formula; symmetry; theory; remark; energy of mixing from NaCl and CsCl in the Fm-3m structure [meV/atom]
ordered Cs0.75Na0.25Cl; Pm-3m; r2SCAN+D3(BJ); doubtful: it includes the strain energy of another functional's geometry; 114.2